Formula; Symmetry; Method; min. plasma freq. over all directions [eV]; max. eigenvalue of the ωp tensor [eV]; Root mean square Fermi velocity [10⁵ m/s]; ρ × λ [10⁻¹⁶ Ω m²]; Resistivity–mean free path product along the most favorable axis [10⁻¹⁶ Ω m²]; ρλ figure of merit along the least favorable axis [10⁻¹⁶ Ω m²]
Ca; Im-3m; r²SCAN; 4.79; 4.79; 4.96; 11.2; 11.2; 11.2
In7NbS2; P-6m2; r²SCAN; 2.90; 6.99; 10.01; 15.9; 11.6; 64.5
LaO3Ti; R-3c; r²SCAN; 1.60; 1.74; 1.69; 37.4; 33.5; 39.7
AlC2Ta3 MAX phase; -; r²SCAN; 1.56; 1.83; 4.80; 78.9; 73.3; 93.2
HgSeTa8; P4/nmm; r²SCAN+rVV10; 1.10; 4.81; 3.61; 12.3; 8.5; 114.1
La2PtSi2; C2/m; r²SCAN; 1.49; 2.11; 2.76; 41.5; 34.6; 61.1
BSTa; P-3m1; r²SCAN+rVV10; 0.64; 3.62; 5.41; 35.6; 24.1; 915.6
PtRhSiY; Cmcm; r²SCAN; 3.35; 3.96; 5.65; 20.3; 17.6; 27.8